Simulation summary

1. RuInI6 [C2, no. 5], two-dimensional structure, 2 layers thick: DFT-LDA largest on-site spin moment 0.648 Bohr magnetons
2. HfTiSi2O8 [Cm]: r2SCAN meta-GGA cell length a 11.35 angstrom, cell length b 3.637 angstrom, c 6.989 angstrom
3. Fe4Co3PtNi2 [Amm2, no. 38], (010) face, 5.4 Å thick film: MACE-MPA-0 (machine-learned potential) specific surface energy 2.26 J/m^2
4. Y3PdAg2 [P-3m1, no. 164], Li_{Pd}, on 1 of 6 sublattice sites: HSE06 hybrid DFT substitution energy 1.98 eV
5. Bi2Te3SeCl8 [P1]: vdW-DF-cx theoretical band gap Eg 1.21 eV
6. RhCu5 [C2/m]: DFT-LDA density of states N(E) averaged over approximately EF ± 0.2 eV 0.472 states/eV per atom
7. InGa2AlAs4 [Pmm2], neutral Al-on-In antisite, 32-atom cell: GW (G₀W₀@HSE06) theoretical maximum bandgap in the neighbourhood of the Fermi energy 1.576 eV, theoretical electronic gap between occupied and empty levels 1.576 eV
8. BeHg3Te4 [I-42m, no. 121], (100) face, 6.3 Å thick film: TASK ionization potential (IP) 5.60 eV